BiI2Br (No. 12)
functional: r2SCAN+rVV10
Bi RMS displacement per axis at 0 K: 0.041 Å
I RMS displacement per axis at 0 K: 0.050 Å
Br RMS displacement per axis at 0 K: 0.057 Å

Nb4Mo3Mn (No. 123)
functional: r2SCAN meta-GGA
remark: With all its spins parallel, the crystal lies 31 meV per spin above this order in r2SCAN, which is far more than in the model. So its spins don't follow the model, and none of these values can be relied on
mean spins by Hirshfeld partitioning (Mn): 2.55 μB